{"compound": "LiLa2NbO6", "space_group": "P21/c", "system": "electrons", "method": "HSE06 + spin-orbit coupling", "Seebeck coefficient at 300 K (doping 1e+18 per cm³) [μV/K]": -653, "Seebeck coefficient at 300 K (doping 1e+19 per cm³) [μV/K]": -455, "Seebeck coefficient at 300 K (doping 1e+20 per cm³) [μV/K]": -263, "Seebeck coefficient at 300 K (doping 1e+21 per cm³) [μV/K]": -102}
{"compound": "rhombohedral Ba3In4O9", "space_group": "R32", "method": "DFT (r2SCAN)", "largest electrons' part of the Pockels coefficient [pm/V]": 0.09}